At the r2SCAN+rVV10 shifted to the HSE06 gap level, C13H12BrF3O2 [P2_1, monoclinic] shows a refractive index at long wavelengths of 1.72, an electronic permittivity of 2.96, a refractive index at 589 nm of 1.77, a birefringence at long wavelengths of 0.331, a birefringence at 589 nm of 0.407 and a Abbe number of 18.

At the r2SCAN shifted to the HSE06 gap level, KNpTaO6 [Imma, orthorhombic] shows a refractive index at long wavelengths of 2.01, an electronic permittivity of 4.06, a refractive index at 589 nm of 2.09, a birefringence at long wavelengths of 0.021, a birefringence at 589 nm of 0.025 and a Abbe number of 19.

According to r2SCAN+U shifted to the HSE06 gap, SrMg2NiF8 [Cmmm, orthorhombic] has a refractive index at long wavelengths of 1.43, an electronic permittivity of 2.06, a refractive index at 589 nm of 1.44, a birefringence at long wavelengths of 0.016, a birefringence at 589 nm of 0.017 and a Abbe number of 95.

According to r2SCAN+rVV10 shifted to the HSE06 gap, cesium dichloroiodide (CsICl2) [R-3m, rhombohedral] has a refractive index at long wavelengths of 1.93, an electronic permittivity of 3.74, a refractive index at 589 nm of 2.00, a birefringence at long wavelengths of 0.634, a birefringence at 589 nm of 0.741 and an onset of direct absorption at 1 per μm of 3.60 eV. In the lab, it shows a refractive index of 1.611 (at 589 nm, in the basal plane).

According to r2SCAN shifted to the HSE06 gap, Li7US6 [R3, rhombohedral] has a refractive index at long wavelengths of 2.13, an electronic permittivity of 4.52, a refractive index at 589 nm of 2.22, a birefringence at long wavelengths of 0.046, a birefringence at 589 nm of 0.057 and a Abbe number of 14.

At the r2SCAN shifted to the HSE06 gap + SOC level, Ag2ZnI4 [I-42m] shows a refractive index at long wavelengths of 2.12, an electronic permittivity of 4.50, a refractive index at 589 nm of 2.22, a birefringence at long wavelengths of 0.001, a birefringence at 589 nm of 0.002 and a Abbe number of 15.

At the r2SCAN shifted to the HSE06 gap + SOC level, ordered Rb0.5K0.5TlI2 [P2/m, monoclinic] shows a refractive index at long wavelengths of 2.03, an electronic permittivity of 4.11, a refractive index at 589 nm of 2.13, a birefringence at long wavelengths of 0.014, a birefringence at 589 nm of 0.022 and a Abbe number of 13.

At the r2SCAN+U shifted to the HSE06 gap level, NiZrF6 [Fm-3m, cubic] shows a refractive index at long wavelengths of 1.46, an electronic permittivity of 2.13, a refractive index at 589 nm of 1.47, a Abbe number of 63, an onset of direct absorption at 1 per μm of 7.16 eV and a calculated onset above band gap of 0.54 eV.